Computed values

[DFT-HSE06] rhombohedral Be4B6O13 (R3m, #160): calculated least direct gap = 8.59 eV, density = 2.90 g/cm³, energy above competing phases = 53 meV/atom
[RPA, on RPBE's structures] HfIr5Ga2 (P4/mmm), (001) surface: adsorption energy of CO in the RPA = -0.71 eV
[DFT-r2SCAN] orthorhombic Na3La2(BO3)3 (Amm2, #38): formation energy = -2.87 eV/atom
[r2SCAN+rVV10] orthorhombic Rb12Na5MoBi5Cl (Amm2, #38): density = 3.69 g/cm³, energy above competing phases = 232 meV/atom, cohesive energy = 1.86 eV/atom